First-principles data

Formula & Space group & System & Theory & Atomic volume [Å^3/atom] \\
\hline
lithium indium gallium oxide Li2InGaO4 & I-4 & at 12 GPa & HSE06 & 10.6 \\
potassium thallium iodide K2TlI3 & Immm & - & SOGGA & 42.0 \\